At the PET-OMAD-S (machine-learned potential) level, trigonal BaMgAg2V2O8 (P-3) (remark: without LO-TO splitting) shows a maximum zone-center phonon frequency (no LO-TO splitting) of 856 1/cm.

At the rigid-ion Morse (force field) level, rhombohedral ordered Mg0.6Zn0.4O (R-3m) (remark: without LO-TO splitting) shows a maximum zone-center phonon frequency (no LO-TO splitting) of 722 1/cm.